trigonal RhPCl₂ (P3m1), two-dimensional structure, 3L / HSE06+D3 (remark: doubtful) / ionization energy 7.78 eV